Within r²SCAN, NaMg3Pt2Ga2 [P3m1] is found to have an E$_f$ of -0.59 eV atom⁻¹.

Within r²SCAN, cubic TiFeCuSb [F-43m] is found to have an E$_f$ of -0.03 eV atom⁻¹.

hexagonal ScNbN$_2$ [P6$_3$/mmc] was studied in r²SCAN, where its E$_f$ equals -1.87 eV atom⁻¹.

Ti2W2AlC3 [P63/mmc] was studied in r²SCAN, where its E$_f$ equals -0.47 eV atom⁻¹.

Within r²SCAN, tetragonal NiPd$_2$Ag$_2$Al$_2$ [I4/mmm] is found to have an E$_f$ of -0.55 eV atom⁻¹.

Within HSE06+D3, orthorhombic AgCu$_3$I$_4$ [Pnma] is found to have an E$_f$ of -0.25 eV atom⁻¹.

Within r2SCAN+rVV10, Mg2CdZnSe4 [I-42m] is found to have an E$_f$ of -1.11 eV atom⁻¹.

Within r²SCAN, NbO-type tungsten mononitride is found to have an E$_f$ of -0.48 eV atom⁻¹. Experimentally, WN (phase not stated) has a formation enthalpy of -24 kJ/mol.

Within r²SCAN, trigonal ScAl$_7$P$_8$ [P3m1] is found to have an E$_f$ of -0.76 eV atom⁻¹.

Within r²SCAN, Pd2RhTe3 [Pnma] is found to have an E$_f$ of -0.35 eV atom⁻¹.

Within r²SCAN, orthorhombic ScPt$_2$In$_2$ [Pmmn] is found to have an E$_f$ of -0.89 eV atom⁻¹.

Within HSE06, cubic MgBeAlF$_7$ [P2$_1$3] is found to have an E$_f$ of -3.59 eV atom⁻¹.